First-principles data

TaCr2 [Fd-3m], Cd substituting for Ta, 1 in 8
functional: r2SCAN meta-GGA
mean density of states in a window of roughly ±0.4 eV centred on EF: 0.753 states/eV per atom

delafossite AgInO2 [R-3m], Hg substituting for In, 1 in 7
functional: r2SCAN meta-GGA
remark: doubtful
total spin magnetic moment of the cell: 1 Bohr magnetons

(110) intermetallic MoPt₂Cu surface [P4/mmm], 7.8 Å film
functional: HISS
calculated Eg: 0.0 eV

Zn₄SSe₂Te [Amm2]
functional: BLYP
calculated Eg: 0.5 eV

(100) AgPbSeF surface [P4/nmm], 4.1 Å film
functional: HSE06 hybrid DFT
electron affinity: 2.8 eV

intermetallic MgLa₄Cu [P4/mmm], Au substituting for Mg (AuMg), 25% Au
functional: r2SCAN meta-GGA
a-axis lattice constant: 3.690 angstrom
c-axis lattice parameter: 13.33 angstrom
avg. dopant–NN distance (12 neighbors): 3.456 angstrom
relative change in volume per atom: -2.340 %

(112̄0) Ti₄InSiC₂ surface [P6̄m2], 6.1 Å film
functional: r2SCAN meta-GGA
electron work function: 3.3 eV

(110) intermetallic Fe₅CoPt₄ surface [Pmmm], 8.6 Å film
functional: GGA-PBEsol
electron work function: 5.1 eV

Pt₃S₂Te₂Se₂, freestanding sheet
functional: GGA-PBEsol
ionization potential (IP): 5.1 eV

AuGaSe₂ (gold gallium selenide) [Pna2₁], (010)-oriented surface, 8.5 Å film
functional: HSE06 hybrid DFT
calculated Eg: 2.9 eV

HgZn₃SeTe₃ [R3m], Al substituting for Hg (AlHg) (site 2 of 2), 25% Al
functional: HSE06 hybrid DFT
calculated energy of the lowest unoccupied state relative to the highest occupied state: 0.000 eV

Ba₂SrFe₂PbO₉ [P3̄m1]
functional: PBEsol+SOC
calculated Eg: 0.0 eV

intermetallic Ba₂Zn₄In₃Sn [P4̄m2], Al substituting for Zn (AlZn) (site 2 of 3), 1 in 16
functional: r2SCAN meta-GGA
ΔE_sub: 0.0 eV

(110) intermetallic WMo₂Co₂ surface [I4mm], 8.8 Å film
functional: HSE06 hybrid DFT
mean density of states in a window of roughly ±0.2 eV centred on EF: 0.379 states/eV per atom
spin polarization near EF: 18.28 %
maximum local spin moment: 1.827 Bohr magnetons

(100) intermetallic Pt₄CuGa surface [C2/m], 16.5 Å film
functional: vdW-DF2
electron work function: 5.5 eV

Ir₃CoSi₂ (iridium cobalt silicide) [Pmc2₁]
functional: GGA-PBEsol
calculated Eg: 0.0 eV

In₅AlN₂As₄ [P3m1], neutral N vacancy (VN) (4-fold site), 36-atom cell, from the pure elements
functional: PET-OMAD-S (machine-learned potential)
defect formation enthalpy ΔHf: -0.3 eV

intermetallic Ca₃Pt₂Ga₄ [C2/m]
functional: vdW-DF3-opt2
mean density of states in a window of roughly ±0.4 eV centred on EF: 0.508 states/eV per atom

Ru₂Si (ruthenium silicide) [Pnma]
functional: GGA-PBEsol
atomic volume: 13 A^3/atom

intermetallic TaW₂Mo [Imm2]
functional: vdW-DF3-opt1
remark: doubtful: it includes the strain energy of another functional's geometry
ΔHf: -0.1 eV atom⁻¹

PdPS [P2₁3]
functional: GGA-PBEsol
ΔHf: -0.5 eV atom⁻¹

intermetallic Ag₂Cu₃ [P4/nmm], Zn substituting for Ag (ZnAg) (13-fold site), 1 in 16
functional: GGA-PBEsol
ΔE_sub: -0.3 eV

intermetallic Nb₂Pt [C2/m]
functional: HSE06 hybrid DFT
atomic volume: 17 A^3/atom

intermetallic Ir₆Zn₃Al₂Ga [Cmmm]
functional: HSE06 hybrid DFT
atomic volume: 13 A^3/atom

intermetallic Ca₈AuBi₅ [I4̄], neutral Ca-on-Bi antisite defect (CaBi) (site 2 of 2), 28-atom cell
functional: r2SCAN meta-GGA
remark: doubtful
total spin magnetic moment of the cell: 1 Bohr magnetons

CoCrFeO₄ (cobalt chromium iron oxide) [Imma], neutral Co-on-Cr antisite defect (CoCr), 28-atom cell
functional: GGA-PBEsol
remark: not the ground state
mean density of states in a window of roughly ±0.4 eV centred on EF: 0.588 states/eV per atom
spin polarization near EF: -51.31 %
total spin magnetic moment of the cell: 25 Bohr magnetons
maximum local spin moment: 3.298 Bohr magnetons

triclinic La₂W₂O₉, Na substituting for La (NaLa) (site 1 of 2), 1 in 4
functional: GGA-PBEsol
total spin magnetic moment of the cell: 0.000 Bohr magnetons
maximum local spin moment: 0.400 Bohr magnetons

(100) YRu₂GeSi surface [I4mm], 8.3 Å film
functional: optB88-vdW
mean density of states in a window of roughly ±0.2 eV centred on EF: 0.779 states/eV per atom

NaRhS₂ (sodium rhodium sulfide) [R3̄m], neutral interstitial O (Oᵢ), 28-atom cell
functional: r2SCAN meta-GGA
calculated largest spacing between adjacent energy levels near the Fermi level: 1.303 eV
calculated energy of the lowest unoccupied state relative to the highest occupied state: 1.303 eV

Al₈C₃N₄ [R3̄m]
functional: r2SCAN meta-GGA
a-axis lattice constant: 3.213 angstrom
c-axis lattice parameter: 55.35 angstrom
expt.: a = 3.211, c = 55.08 Å (21R)

Zr₂Ti₂CrN₅ (zirconium titanium chromium nitride) [I4/mmm]
functional: PBEsol+DMFT
highest long-lived on-site d-electron moment in the paramagnetic (PM) phase: 2.968 Bohr magnetons
max. d-shell μ_inst: 3.240 Bohr magnetons

FeCuIr4Al8 [Pmmm]
functional: PET-OMat-S (machine-learned potential)
Hill-averaged shear modulus GH: 77.47 GPa
polycrystalline Young's modulus (Hill): 200.1 GPa
highest Γ-point phonon frequency of the simulation cell: 437.5 cm-1
ΔE_mix vs. P4/mmm FeIr₂Al₄ and P4/mmm CuIr₂Al₄: -3.282 meV/atom
Poisson's ratio νH in the Hill approximation: 0.291
speed of sound (longitudinal, polycrystalline): 5.466 km/s